Simulation summary

Task: estimate the PET-OMat-S (machine-learned potential) result for Sn2Si3Ge5 in C2 (-3% uniaxial strain along [100]).
Answer: average volume per atom 24.3 Å³ per atom

Task: estimate the HSE06+D3(BJ) result for Cd$_{4}$HgS$_{5}$ in Imm2 (+2% (001) biaxial strain) (remark: doubtful: it includes the strain energy of another functional's geometry).
Answer: strain-induced change in total energy 2.296 meV per atom